Relaxed structures from a DFT study of Zr(NMe2)4 adsorbed on bare Ti(0001)

They can include metastable forms and reference structures, such as a clean host or a free molecule. Learned potentials proposed many of the starting structures, and made any amorphous part.

A slab (C8H24N4Ti64Zr, net moment 4.1 μB), relaxed in r2SCAN+rVV10 with the first 32 atoms held:
101
Lattice="11.7103 0 0 -5.8552 10.1414 0 0 0 31" pbc="T T F"
Ti 0 1.69 5
Ti 2.928 1.69 5
Ti 5.855 1.69 5
Ti 8.783 1.69 5
Ti -1.464 4.226 5
Ti 1.464 4.226 5
Ti 4.391 4.226 5
Ti 7.319 4.226 5
Ti -2.928 6.761 5
Ti 0 6.761 5
Ti 2.928 6.761 5
Ti 5.855 6.761 5
Ti -4.391 9.296 5
Ti -1.464 9.296 5
Ti 1.464 9.296 5
Ti 4.391 9.296 5
Ti 1.464 0.845 7.313
Ti 4.391 0.845 7.313
Ti 7.319 0.845 7.313
Ti 10.246 0.845 7.313
Ti 0 3.381 7.313
Ti 2.928 3.381 7.313
Ti 5.855 3.381 7.313
Ti 8.783 3.381 7.313
Ti -1.464 5.916 7.313
Ti 1.464 5.916 7.313
Ti 4.391 5.916 7.313
Ti 7.319 5.916 7.313
Ti -2.928 8.451 7.313
Ti 0 8.451 7.313
Ti 2.928 8.451 7.313
Ti 5.855 8.451 7.313
Ti -0.12 1.71 9.655
Ti 5.924 1.657 9.735
Ti 3.013 1.777 9.673
Ti -1.473 4.295 9.735
Ti 0.016 6.719 9.737
Ti 5.793 6.723 9.742
Ti 2.945 6.789 9.75
Ti -4.345 9.173 9.675
Ti 1.444 9.3 9.735
Ti 8.848 1.646 9.82
Ti 1.528 4.133 9.793
Ti 4.319 4.193 9.822
Ti 7.317 4.227 9.764
Ti -2.915 6.837 9.823
Ti -1.56 9.28 9.81
Ti 4.443 9.387 9.792
Ti 1.448 0.846 11.605
Ti 4.359 0.898 11.875
Ti -0.017 3.318 11.859
Ti 5.83 3.354 11.927
Ti 8.812 3.378 11.925
Ti 1.491 5.861 11.915
Ti 7.314 5.957 11.926
Ti -0.009 8.429 11.888
Ti 2.967 8.495 11.918
Ti 5.916 8.474 11.878
Ti 7.375 0.823 11.961
Ti 4.347 5.87 11.968
Ti -1.467 5.983 11.962
Ti 10.438 0.83 12.429
Ti 2.81 3.196 12.448
Ti -3.021 8.659 12.474
H -1.505 8.873 14.05
Zr 1.386 0.852 14.468
N 10.819 0.998 14.527
N 2.715 2.712 14.52
H 6.29 7.856 14.512
N -3.589 8.9 14.497
H 4.393 1.419 14.657
H 9.215 2.398 14.679
H -0.884 3.126 14.671
H 1.232 4.191 14.894
C -2.204 8.759 14.934
H 4.621 9.076 14.885
C 10.252 2.263 15.027
H 4.751 3.105 15.023
H 2.891 4.791 14.954
H 7.668 6.89 15.02
C 3.991 2.319 15.137
C -4.485 7.893 15.083
C 2.25 3.933 15.202
H 3.238 10.108 15.231
C 4.333 10.047 15.291
H -1.999 7.776 15.365
H -1.869 9.538 15.626
H 10.225 2.283 16.123
H 6.972 8.103 16.127
H 3.857 2.112 16.209
H 2.274 3.812 16.291
H 4.629 10.088 16.348
N 1.512 0.704 16.59
H 0.5 2.563 16.629
H -3.274 9.102 17.129
C 0.892 1.802 17.305
C -3.778 9.955 17.576
H 0.054 1.463 17.937
H 1.607 2.308 17.975
H 2.814 0.335 18.21
H -4.55 9.562 18.26

A slab (C8H24N4Ti64Zr, net moment 4.1 μB), relaxed in r2SCAN+rVV10 with the first 32 atoms held:
101
Lattice="11.7103 0 0 -5.8552 10.1414 0 0 0 31" pbc="T T F"
Ti 0 1.69 5
Ti 2.928 1.69 5
Ti 5.855 1.69 5
Ti 8.783 1.69 5
Ti -1.464 4.226 5
Ti 1.464 4.226 5
Ti 4.391 4.226 5
Ti 7.319 4.226 5
Ti -2.928 6.761 5
Ti 0 6.761 5
Ti 2.928 6.761 5
Ti 5.855 6.761 5
Ti -4.391 9.296 5
Ti -1.464 9.296 5
Ti 1.464 9.296 5
Ti 4.391 9.296 5
Ti 1.464 0.845 7.313
Ti 4.391 0.845 7.313
Ti 7.319 0.845 7.313
Ti 10.246 0.845 7.313
Ti 0 3.381 7.313
Ti 2.928 3.381 7.313
Ti 5.855 3.381 7.313
Ti 8.783 3.381 7.313
Ti -1.464 5.916 7.313
Ti 1.464 5.916 7.313
Ti 4.391 5.916 7.313
Ti 7.319 5.916 7.313
Ti -2.928 8.451 7.313
Ti 0 8.451 7.313
Ti 2.928 8.451 7.313
Ti 5.855 8.451 7.313
Ti 8.789 1.763 9.741
Ti -1.444 4.199 9.742
Ti 1.497 4.249 9.74
Ti 4.343 4.172 9.732
Ti 5.91 6.648 9.657
Ti -0.032 6.762 9.742
Ti -1.4 9.264 9.735
Ti 4.266 9.308 9.662
Ti -4.316 9.392 9.668
Ti 0.049 1.588 9.794
Ti 2.849 1.657 9.846
Ti 5.865 1.692 9.77
Ti 7.328 4.302 9.837
Ti -3.025 6.751 9.791
Ti 2.968 6.846 9.79
Ti 1.527 9.251 9.83
Ti 5.849 8.459 11.6
Ti 4.466 5.931 11.849
Ti 4.396 0.8 11.922
Ti 7.37 0.844 11.94
Ti 10.234 0.755 11.879
Ti 0.037 3.333 11.896
Ti 5.838 3.416 11.945
Ti -1.508 5.915 11.913
Ti 1.478 5.95 11.905
Ti -2.968 8.495 11.867
Ti 2.896 3.361 11.963
Ti 8.786 3.434 11.968
Ti 0.058 8.427 11.97
Ti 7.264 6.123 12.433
Ti 3.127 8.407 12.435
Ti 1.324 0.691 12.483
H 2.745 1.189 13.987
N 0.81 0.393 14.518
N 7.16 6.589 14.506
N 3.534 8.241 14.525
Zr 5.817 8.432 14.46
H 10.546 1.13 14.619
H 3.718 6.115 14.642
H 2.05 6.703 14.601
H -2.97 8 14.632
H 8.821 0.112 14.894
C 2.163 0.776 14.885
H 0.062 2.364 14.857
H 5.762 5.041 14.906
H -2.481 6.345 14.976
C 3.061 6.923 14.986
C -0.188 1.318 15.077
H 7.453 4.558 15.069
C -3.299 7.068 15.111
C 6.746 5.382 15.241
H 1.735 9.066 15.306
C 2.816 9.258 15.316
H -3.082 10.093 15.258
H 2.186 1.605 15.598
H 2.994 6.883 16.079
H -0.289 1.2 16.163
H -3.432 7.254 16.186
H 6.712 5.568 16.32
H 3.162 9.261 16.359
N 5.929 8.52 16.589
H 4.855 6.705 16.759
H 1.308 0.044 16.989
C 5.288 7.489 17.379
C -5.084 9.395 17.504
H 4.481 7.893 18.014
H 6.003 6.998 18.06
H -4.349 8.839 18.11
H 5.935 9.871 18.22

A slab (C8H24N4Ti64Zr, net moment 6.4 μB), relaxed in r2SCAN+rVV10 with the first 32 atoms held:
101
Lattice="11.7103 0 0 -5.8552 10.1414 0 0 0 31" pbc="T T F"
Ti 0 1.69 5
Ti 2.928 1.69 5
Ti 5.855 1.69 5
Ti 8.783 1.69 5
Ti -1.464 4.226 5
Ti 1.464 4.226 5
Ti 4.391 4.226 5
Ti 7.319 4.226 5
Ti -2.928 6.761 5
Ti 0 6.761 5
Ti 2.928 6.761 5
Ti 5.855 6.761 5
Ti -4.391 9.296 5
Ti -1.464 9.296 5
Ti 1.464 9.296 5
Ti 4.391 9.296 5
Ti 1.464 0.845 7.313
Ti 4.391 0.845 7.313
Ti 7.319 0.845 7.313
Ti 10.246 0.845 7.313
Ti 0 3.381 7.313
Ti 2.928 3.381 7.313
Ti 5.855 3.381 7.313
Ti 8.783 3.381 7.313
Ti -1.464 5.916 7.313
Ti 1.464 5.916 7.313
Ti 4.391 5.916 7.313
Ti 7.319 5.916 7.313
Ti -2.928 8.451 7.313
Ti 0 8.451 7.313
Ti 2.928 8.451 7.313
Ti 5.855 8.451 7.313
Ti -0.007 6.768 9.647
Ti -4.249 9.332 9.627
Ti 2.946 1.724 9.737
Ti 1.463 4.138 9.699
Ti -1.435 4.207 9.69
Ti 5.854 6.609 9.694
Ti -3.045 6.821 9.749
Ti 4.228 9.379 9.681
Ti -0.042 1.542 9.8
Ti 5.868 1.678 9.784
Ti 8.828 1.708 9.811
Ti 4.325 4.309 9.767
Ti 7.395 4.316 9.787
Ti 3.052 6.829 9.781
Ti -1.522 9.213 9.82
Ti 1.463 9.212 9.785
Ti 5.838 8.533 11.521
Ti -1.516 5.934 11.795
Ti 1.441 5.874 11.759
Ti 1.512 0.737 11.896
Ti 7.354 0.799 11.937
Ti -0.021 3.321 11.883
Ti 2.932 3.409 11.93
Ti 8.819 3.431 11.94
Ti 5.864 3.486 11.88
Ti -0.028 8.367 11.908
Ti 4.36 0.813 11.95
Ti 4.442 6.09 12.189
Ti 3.07 8.384 12.161
Ti 7.268 6.155 12.283
Ti -3.129 8.367 12.291
Ti 10.331 0.722 12.368
H 4.561 5.158 13.993
N 3.771 7.194 14.079
H 2.199 8.678 14.083
N -3.978 7.404 14.202
H 6.934 5.399 14.267
Zr 5.658 8.489 14.274
H -2.611 9.057 14.289
N 10.908 0.579 14.426
H 1.25 1.165 14.426
H -1.898 7.448 14.65
H 0.101 2.5 14.651
C 3.973 5.86 14.657
C 2.583 7.812 14.68
C 7.62 6.083 14.831
H 1.751 7.101 14.753
C -2.8 8.064 14.773
H 8.848 0.385 14.905
C 0.291 1.441 14.89
H 3.021 5.354 14.852
H -3.117 5.583 14.895
C 9.749 0.865 15.29
H 9.548 1.944 15.325
H 4.574 5.887 15.57
H 2.793 8.24 15.665
H 7.169 6.153 15.83
H -2.918 8.3 15.834
H 0.421 1.379 15.98
H -4.599 9.474 16.178
H 9.922 0.511 16.317
N 5.441 8.193 16.372
C 6.504 8.979 16.951
H 3.803 7.054 17.056
C 4.622 7.665 17.434
H -4.508 8.375 17.557
H -5.583 9.787 17.602
H 4.176 8.467 18.048
H 5.206 7.034 18.125

A slab (C8H24N4Ti64Zr, net moment 7.3 μB), relaxed in r2SCAN+rVV10 with the first 32 atoms held:
101
Lattice="11.7103 0 0 -5.8552 10.1414 0 0 0 31" pbc="T T F"
Ti 0 1.69 5
Ti 2.928 1.69 5
Ti 5.855 1.69 5
Ti 8.783 1.69 5
Ti -1.464 4.226 5
Ti 1.464 4.226 5
Ti 4.391 4.226 5
Ti 7.319 4.226 5
Ti -2.928 6.761 5
Ti 0 6.761 5
Ti 2.928 6.761 5
Ti 5.855 6.761 5
Ti -4.391 9.296 5
Ti -1.464 9.296 5
Ti 1.464 9.296 5
Ti 4.391 9.296 5
Ti 1.464 0.845 7.313
Ti 4.391 0.845 7.313
Ti 7.319 0.845 7.313
Ti 10.246 0.845 7.313
Ti 0 3.381 7.313
Ti 2.928 3.381 7.313
Ti 5.855 3.381 7.313
Ti 8.783 3.381 7.313
Ti -1.464 5.916 7.313
Ti 1.464 5.916 7.313
Ti 4.391 5.916 7.313
Ti 7.319 5.916 7.313
Ti -2.928 8.451 7.313
Ti 0 8.451 7.313
Ti 2.928 8.451 7.313
Ti 5.855 8.451 7.313
Ti 2.797 1.755 9.642
Ti -1.468 9.115 9.628
Ti 6.023 1.738 9.681
Ti 7.215 4.243 9.75
Ti -1.49 4.3 9.736
Ti -2.961 6.787 9.746
Ti 2.904 6.793 9.723
Ti 5.866 6.77 9.69
Ti 4.419 9.285 9.706
Ti 1.429 9.388 9.738
Ti 0.026 1.63 9.785
Ti 8.798 1.622 9.779
Ti 4.411 4.038 9.811
Ti 1.609 4.254 9.773
Ti 0.052 6.713 9.805
Ti -4.275 9.369 9.825
Ti 4.388 0.776 11.476
Ti 8.76 3.388 11.835
Ti -0.022 3.478 11.82
Ti 4.396 5.832 11.828
Ti 10.267 0.792 11.918
Ti 7.293 5.904 11.911
Ti 0.038 8.539 11.936
Ti 2.916 8.507 11.892
Ti 5.906 8.472 11.887
Ti 1.564 5.884 11.954
Ti -1.52 6.054 12.049
Ti 1.615 0.92 12.159
Ti 7.203 0.9 12.237
Ti 2.948 3.166 12.202
Ti 5.857 3.169 12.209
Ti -2.813 8.513 12.332
H -3.093 6.659 13.002
C -1.125 7.804 13.761
H -0.082 8.191 13.976
N 6.342 1.874 14.127
N 2.408 1.98 14.109
H 3.119 4.03 14.093
H 1.04 0.324 14.164
H 7.801 0.303 14.23
Zr 4.313 0.73 14.2
H 5.383 3.798 14.221
H -1.159 6.817 14.265
N -2.148 8.693 14.288
H 8.409 1.947 14.635
C 1.284 1.264 14.721
C 7.542 1.278 14.719
H 0.376 1.88 14.745
C 2.533 3.304 14.723
C 6.139 3.177 14.766
H 7.07 3.757 14.812
H 1.554 3.767 14.892
H -3.278 7.154 15.196
C -2.897 8.155 15.427
H -3.753 8.794 15.647
H 1.519 0.917 15.733
H 3.095 3.276 15.662
H 7.402 1.016 15.772
H 5.722 3.065 15.776
H -0.056 9.626 15.926
N 4.228 0.851 16.321
H -2.272 8.09 16.323
C -0.575 10.111 16.771
H 2.667 1.986 17.164
H 6.055 0.49 17.36
H -0.953 9.29 17.402
C 3.473 1.313 17.457
H 3.016 0.476 18.015
H 4.105 1.859 18.178

A slab (C8H24N4Ti64Zr, net moment 7.9 μB), relaxed in r2SCAN+rVV10 with the first 32 atoms held:
101
Lattice="11.7103 0 0 -5.8552 10.1414 0 0 0 31" pbc="T T F"
Ti 0 1.69 5
Ti 2.928 1.69 5
Ti 5.855 1.69 5
Ti 8.783 1.69 5
Ti -1.464 4.226 5
Ti 1.464 4.226 5
Ti 4.391 4.226 5
Ti 7.319 4.226 5
Ti -2.928 6.761 5
Ti 0 6.761 5
Ti 2.928 6.761 5
Ti 5.855 6.761 5
Ti -4.391 9.296 5
Ti -1.464 9.296 5
Ti 1.464 9.296 5
Ti 4.391 9.296 5
Ti 1.464 0.845 7.313
Ti 4.391 0.845 7.313
Ti 7.319 0.845 7.313
Ti 10.246 0.845 7.313
Ti 0 3.381 7.313
Ti 2.928 3.381 7.313
Ti 5.855 3.381 7.313
Ti 8.783 3.381 7.313
Ti -1.464 5.916 7.313
Ti 1.464 5.916 7.313
Ti 4.391 5.916 7.313
Ti 7.319 5.916 7.313
Ti -2.928 8.451 7.313
Ti 0 8.451 7.313
Ti 2.928 8.451 7.313
Ti 5.855 8.451 7.313
Ti 5.865 1.698 9.714
Ti 4.342 4.203 9.749
Ti 5.905 6.678 9.681
Ti -0.004 6.761 9.709
Ti -4.285 9.338 9.679
Ti 4.329 9.292 9.674
Ti -0.01 1.604 9.76
Ti 2.869 1.7 9.784
Ti 8.815 1.705 9.786
Ti -1.417 4.237 9.76
Ti 1.472 4.216 9.78
Ti 7.348 4.247 9.75
Ti -2.942 6.808 9.815
Ti 2.958 6.859 9.779
Ti -1.416 9.275 9.761
Ti 1.55 9.276 9.803
Ti 5.875 8.469 11.726
Ti 4.369 0.877 11.91
Ti 5.848 3.399 11.892
Ti 8.799 3.432 11.915
Ti 4.403 5.95 11.89
Ti 1.476 5.955 11.898
Ti 0.061 8.426 11.918
Ti 10.216 0.693 12.014
Ti 7.23 0.873 11.95
Ti -0.002 3.255 12.018
Ti 2.913 3.385 11.999
Ti -1.434 5.943 11.952
Ti 7.319 5.921 11.986
Ti -2.955 8.571 12.033
Ti 1.375 0.819 12.221
Ti 2.998 8.497 12.236
H -4.601 9.083 12.964
H -0.301 1.606 13.115
C 3.023 0.279 13.751
C 1.846 2.393 13.829
N 3.506 10.053 14.022
H 3.927 0.864 14.056
H 2.844 2.837 14.086
N 1.819 0.985 14.191
H 3.918 7.974 14.174
H 2.152 8.378 14.236
H -2.764 9.453 14.277
H 7.357 0.6 14.354
H 8.621 1.87 14.366
H 1.101 2.941 14.416
C 3.186 8.728 14.55
C 8.402 0.84 14.647
Zr 5.745 10.113 14.746
H -1.1 2.991 15.014
H 5.246 6.68 15.026
H 6.986 6.463 15.194
C 6.104 6.951 15.643
H 3.18 8.671 15.644
H 8.441 0.771 15.743
N 6.275 8.381 15.714
C -1.019 2.712 16.069
N -0.633 1.324 16.222
H -3.38 8.219 16.221
H 9.716 2.913 16.539
H -0.289 3.388 16.541
H -4.1 9.804 16.547
H 5.962 6.516 16.643
C -4.298 8.722 16.559
C 11.098 0.971 17.63
H -4.471 8.439 17.607
H 5.469 10.055 17.768
H 10.122 1.167 18.099
H 0.133 1.559 18.187

A slab (C8H24N4Ti64Zr, net moment 6.4 μB), relaxed in r2SCAN+rVV10 with the first 32 atoms held:
101
Lattice="11.7103 0 0 -5.8552 10.1414 0 0 0 31" pbc="T T F"
Ti 0 1.69 5
Ti 2.928 1.69 5
Ti 5.855 1.69 5
Ti 8.783 1.69 5
Ti -1.464 4.226 5
Ti 1.464 4.226 5
Ti 4.391 4.226 5
Ti 7.319 4.226 5
Ti -2.928 6.761 5
Ti 0 6.761 5
Ti 2.928 6.761 5
Ti 5.855 6.761 5
Ti -4.391 9.296 5
Ti -1.464 9.296 5
Ti 1.464 9.296 5
Ti 4.391 9.296 5
Ti 1.464 0.845 7.313
Ti 4.391 0.845 7.313
Ti 7.319 0.845 7.313
Ti 10.246 0.845 7.313
Ti 0 3.381 7.313
Ti 2.928 3.381 7.313
Ti 5.855 3.381 7.313
Ti 8.783 3.381 7.313
Ti -1.464 5.916 7.313
Ti 1.464 5.916 7.313
Ti 4.391 5.916 7.313
Ti 7.319 5.916 7.313
Ti -2.928 8.451 7.313
Ti 0 8.451 7.313
Ti 2.928 8.451 7.313
Ti 5.855 8.451 7.313
Ti 2.935 1.613 9.692
Ti 1.368 4.216 9.742
Ti 4.493 4.254 9.7
Ti 2.936 6.655 9.743
Ti -2.943 6.78 9.734
Ti 0.038 6.779 9.706
Ti 1.416 9.283 9.705
Ti 4.389 9.313 9.693
Ti 8.783 1.641 9.776
Ti 5.832 1.722 9.755
Ti -1.402 4.155 9.783
Ti 7.365 4.248 9.774
Ti 5.854 6.847 9.774
Ti -1.435 9.273 9.764
Ti -4.437 9.373 9.802
Ti 0.05 1.718 9.851
Ti 2.979 3.436 11.762
Ti 2.941 8.445 11.841
Ti 7.263 0.794 11.905
Ti 8.824 3.351 11.925
Ti -1.467 5.939 11.86
Ti 1.423 5.903 11.929
Ti 4.417 5.895 11.929
Ti 7.291 5.98 11.949
Ti 0.017 8.398 11.939
Ti 4.39 0.832 11.974
Ti 5.918 3.388 11.967
Ti -2.999 8.504 11.954
Ti 5.756 8.554 12.015
Ti 10.311 0.834 12.172
Ti 1.657 1.043 12.33
Ti 0.027 3.375 12.393
H 3.233 2.014 12.892
H 0.21 0.08 13.023
C 4.155 9.145 13.709
C -2.911 9.933 13.799
H 3.238 8.575 13.99
H -3.119 8.867 14.078
H -1.86 10.108 14.112
N 9.924 0.358 14.24
H 4.992 8.569 14.174
H 7.813 0.316 14.474
N 2.079 0.713 14.494
N -0.106 3.552 14.566
H 9.487 3.465 14.659
H 1.924 4.146 14.703
Zr 0.055 1.345 14.817
H -1.554 5.091 14.804
H 3.63 2.104 14.946
H 0.754 5.468 14.854
C 8.723 0.606 15.031
C -1.392 4.039 15.083
C 0.949 4.415 15.115
H 8.633 1.662 15.282
C 2.827 1.548 15.445
H 2.173 2.279 15.93
H 8.736 0.023 15.961
H 3.252 0.922 16.237
H -1.448 3.967 16.178
H 0.998 4.352 16.213
H 5.818 9.506 16.29
N -0.181 1.401 16.884
C 5.72 10.127 17.202
H 4.806 9.773 17.704
H -0.234 3.267 17.821
H -5.13 9.864 17.835
C -0.233 2.206 18.074
H -1.136 2.004 18.671
H 0.632 2.021 18.731

A slab (C8H24N4Ti64Zr, net moment 10 μB), relaxed in rev-vdW-DF2 with the first 32 atoms held:
101
Lattice="11.6682 0 0 -5.8341 10.1049 0 0 0 30.8884" pbc="T T F"
Ti 0 1.684 4.982
Ti 2.917 1.684 4.982
Ti 5.834 1.684 4.982
Ti 8.751 1.684 4.982
Ti -1.459 4.211 4.982
Ti 1.459 4.211 4.982
Ti 4.375 4.211 4.982
Ti 7.293 4.211 4.982
Ti -2.917 6.737 4.982
Ti 0 6.737 4.982
Ti 2.917 6.737 4.982
Ti 5.834 6.737 4.982
Ti -4.375 9.262 4.982
Ti -1.459 9.262 4.982
Ti 1.459 9.262 4.982
Ti 4.375 9.262 4.982
Ti 1.459 0.842 7.287
Ti 4.375 0.842 7.287
Ti 7.293 0.842 7.287
Ti 10.209 0.842 7.287
Ti 0 3.369 7.287
Ti 2.918 3.369 7.287
Ti 5.834 3.369 7.287
Ti 8.751 3.369 7.287
Ti -1.459 5.895 7.287
Ti 1.459 5.895 7.287
Ti 4.375 5.895 7.287
Ti 7.293 5.895 7.287
Ti -2.917 8.421 7.287
Ti 0 8.421 7.287
Ti 2.918 8.421 7.287
Ti 5.834 8.421 7.287
Ti -0.137 1.692 9.596
Ti 5.92 1.677 9.634
Ti 2.977 1.787 9.611
Ti -1.477 4.287 9.632
Ti 5.755 6.69 9.65
Ti -4.329 9.139 9.602
Ti 8.799 1.636 9.723
Ti 1.515 4.131 9.705
Ti 4.287 4.187 9.731
Ti 7.285 4.231 9.715
Ti -0.008 6.697 9.655
Ti -2.909 6.815 9.737
Ti 2.927 6.774 9.661
Ti -1.554 9.249 9.733
Ti 1.413 9.281 9.652
Ti 4.411 9.36 9.719
Ti 1.438 0.825 11.548
Ti -0.023 3.29 11.746
Ti 7.359 0.818 11.828
Ti 4.36 0.935 11.75
Ti 5.75 3.331 11.815
Ti 8.831 3.331 11.8
Ti 1.485 5.845 11.796
Ti 4.304 5.84 11.84
Ti -1.48 5.942 11.835
Ti 7.281 6.008 11.828
Ti 0.002 8.369 11.795
Ti 5.899 8.443 11.767
Ti 2.918 8.46 11.799
Ti 10.401 0.84 12.385
Ti 2.801 3.173 12.39
Ti -3.01 8.615 12.384
H -1.4 9.115 13.701
Zr 1.403 0.825 14.45
N 10.803 0.832 14.493
N 2.604 2.759 14.468
N -3.41 8.904 14.453
H 8.982 1.962 14.609
H 4.515 1.838 14.688
H 0.826 3.917 14.747
H 6.634 7.577 14.717
H 4.972 8.815 14.726
C -1.975 8.99 14.698
H -1.202 2.932 14.756
H 2.332 4.832 14.943
C 10.013 1.966 15.024
H 3.4 9.572 15.017
H 4.481 3.556 15.121
C 1.857 3.85 15.134
H -3.457 6.868 15.09
C 3.899 2.616 15.168
C -4.058 7.791 15.178
H -1.563 8.09 15.181
C 4.49 9.704 15.16
H -1.653 9.885 15.257
H 9.91 1.9 16.122
H 3.737 2.353 16.232
H 1.829 3.698 16.228
H -4.211 8.018 16.247
H 4.703 9.736 16.246
N 1.547 0.737 16.58
H 0.114 2.3 16.765
H -2.754 9.421 16.984
C 0.715 1.622 17.382
C 2.404 0.007 17.496
H 0.017 1.052 18.033
H 3.031 0.698 18.1
H 1.327 2.255 18.059
H -4.023 9.518 18.225

A slab (C8H24N4Ti64Zr, net moment 3.2 μB), relaxed in vdW-DF2 with the first 32 atoms held:
101
Lattice="11.8977 0 0 -5.9488 10.3037 0 0 0 31.496" pbc="T T F"
Ti 0 1.717 5.08
Ti 2.975 1.717 5.08
Ti 5.949 1.717 5.08
Ti 8.924 1.717 5.08
Ti -1.487 4.294 5.08
Ti 1.487 4.294 5.08
Ti 4.461 4.294 5.08
Ti 7.436 4.294 5.08
Ti -2.975 6.869 5.08
Ti 0 6.869 5.08
Ti 2.975 6.869 5.08
Ti 5.949 6.869 5.08
Ti -4.461 9.445 5.08
Ti -1.487 9.445 5.08
Ti 1.487 9.445 5.08
Ti 4.461 9.445 5.08
Ti 1.487 0.859 7.43
Ti 4.461 0.859 7.43
Ti 7.436 0.859 7.43
Ti 10.41 0.859 7.43
Ti 0 3.435 7.43
Ti 2.975 3.435 7.43
Ti 5.949 3.435 7.43
Ti 8.924 3.435 7.43
Ti -1.487 6.011 7.43
Ti 1.487 6.011 7.43
Ti 4.461 6.011 7.43
Ti 7.436 6.011 7.43
Ti -2.975 8.586 7.43
Ti 0 8.586 7.43
Ti 2.975 8.586 7.43
Ti 5.949 8.586 7.43
Ti -0.126 1.727 9.796
Ti 6.029 1.691 9.832
Ti 3.036 1.822 9.798
Ti -1.498 4.37 9.834
Ti 0.001 6.837 9.845
Ti 5.884 6.815 9.832
Ti 2.998 6.897 9.844
Ti -4.408 9.341 9.794
Ti 1.445 9.452 9.844
Ti 8.975 1.668 9.914
Ti 1.549 4.213 9.904
Ti 4.386 4.267 9.913
Ti 7.439 4.298 9.897
Ti -2.97 6.946 9.919
Ti -1.59 9.426 9.902
Ti 4.494 9.542 9.906
Ti 1.482 0.856 11.813
Ti 4.421 0.917 11.981
Ti -0.02 3.356 11.996
Ti 5.875 3.385 12.039
Ti 9.011 3.387 12.037
Ti 1.516 5.98 12.015
Ti 7.429 6.103 12.046
Ti -0.042 8.569 12.022
Ti 2.981 8.624 12.024
Ti 6.022 8.596 11.981
Ti 7.522 0.825 12.067
Ti 4.4 5.947 12.064
Ti -1.507 6.081 12.065
Ti 10.625 0.84 12.66
Ti 2.891 3.233 12.659
Ti -3.099 8.795 12.661
N 11.031 0.816 14.809
Zr 1.472 0.882 14.823
N 2.703 2.869 14.808
N -3.307 9.157 14.826
H -1.326 9.972 14.874
H 6.898 7.857 14.985
H 4.547 1.819 15.11
H 9.23 1.954 15.126
H -1.189 2.919 15.132
H 1.021 4.185 15.075
H 2.588 4.997 15.125
H 5.083 8.989 15.057
H -3.458 7.065 15.306
H -1.409 8.265 15.309
C 10.283 1.961 15.436
H 4.646 3.545 15.444
C 2.055 4.083 15.415
C -1.921 9.23 15.409
H 3.538 9.749 15.42
C 4.001 2.662 15.534
C -4.025 7.993 15.453
C 4.625 9.871 15.506
H 10.301 1.888 16.528
H 2.07 4.029 16.507
H -4.174 8.125 16.529
H -1.928 9.498 16.47
H 3.818 2.468 16.6
H 4.889 9.905 16.572
N 1.456 0.92 17.003
H 0.358 2.758 17.005
C 0.789 2.039 17.698
H -3.43 9.492 17.657
C 1.996 0.048 18.057
H -0.024 1.678 18.349
H 1.494 2.586 18.345
H 2.703 0.595 18.703
H -4.755 9.976 18.714

A slab (C8H24N4Ti64Zr, net moment 9.4 μB), relaxed in rev-vdW-DF2 with the first 32 atoms held:
101
Lattice="11.6682 0 0 -5.8341 10.1049 0 0 0 30.8884" pbc="T T F"
Ti 0 1.684 4.982
Ti 2.917 1.684 4.982
Ti 5.834 1.684 4.982
Ti 8.751 1.684 4.982
Ti -1.459 4.211 4.982
Ti 1.459 4.211 4.982
Ti 4.375 4.211 4.982
Ti 7.293 4.211 4.982
Ti -2.917 6.737 4.982
Ti 0 6.737 4.982
Ti 2.917 6.737 4.982
Ti 5.834 6.737 4.982
Ti -4.375 9.262 4.982
Ti -1.459 9.262 4.982
Ti 1.459 9.262 4.982
Ti 4.375 9.262 4.982
Ti 1.459 0.842 7.287
Ti 4.375 0.842 7.287
Ti 7.293 0.842 7.287
Ti 10.209 0.842 7.287
Ti 0 3.369 7.287
Ti 2.918 3.369 7.287
Ti 5.834 3.369 7.287
Ti 8.751 3.369 7.287
Ti -1.459 5.895 7.287
Ti 1.459 5.895 7.287
Ti 4.375 5.895 7.287
Ti 7.293 5.895 7.287
Ti -2.917 8.421 7.287
Ti 0 8.421 7.287
Ti 2.918 8.421 7.287
Ti 5.834 8.421 7.287
Ti 5.831 1.762 9.594
Ti 7.313 4.215 9.647
Ti 5.889 6.632 9.602
Ti -4.241 9.304 9.604
Ti 4.256 9.303 9.631
Ti -0.021 1.553 9.707
Ti 2.843 1.705 9.729
Ti 8.838 1.738 9.709
Ti -1.454 4.242 9.658
Ti 1.469 4.171 9.695
Ti 4.316 4.2 9.66
Ti -0.029 6.729 9.65
Ti -2.927 6.781 9.712
Ti 2.983 6.832 9.705
Ti -1.381 9.239 9.68
Ti 1.497 9.175 9.694
Ti 5.839 8.443 11.611
Ti 7.217 0.806 11.721
Ti 4.416 0.864 11.778
Ti 5.823 3.399 11.802
Ti 8.763 3.443 11.83
Ti 1.494 5.936 11.783
Ti 4.392 5.953 11.812
Ti -0.061 3.273 11.856
Ti 2.934 3.389 11.928
Ti -1.443 5.897 11.87
Ti 7.323 5.881 11.872
Ti 0.095 8.366 11.871
Ti -2.926 8.516 11.915
Ti 10.165 0.669 12.04
Ti 1.362 0.827 12.162
Ti 2.953 8.443 12.26
H -4.581 9.049 12.863
H -0.228 1.616 13.056
C 3.092 0.206 13.593
C 1.994 2.349 13.758
H 4.04 0.764 13.873
H 3.039 2.759 13.946
N 1.939 0.947 14.113
H 3.871 7.84 14.14
H -2.673 9.322 14.103
N 3.635 9.964 14.067
H 2.118 8.407 14.203
H 7.506 0.687 14.364
H 8.847 1.877 14.384
H 1.296 2.941 14.366
C 3.194 8.651 14.536
C 8.558 0.858 14.68
Zr -5.795 10.04 14.746
H 5.378 6.627 14.91
H -0.813 2.957 15.023
H 7.114 6.355 15.148
C 6.223 6.865 15.571
H 3.161 8.543 15.634
N 6.431 8.294 15.67
H 8.6 0.797 15.784
C -0.725 2.685 16.088
H -3.171 8.089 16.153
N -0.406 1.278 16.258
H 0.049 3.336 16.543
C -4.085 8.603 16.514
H -3.869 9.69 16.521
H -1.691 2.942 16.572
H 6.024 6.417 16.566
H -4.253 8.299 17.566
C -0.378 0.931 17.671
H 5.641 9.963 17.814
H 10.322 1.172 18.155
H 0.405 1.496 18.217
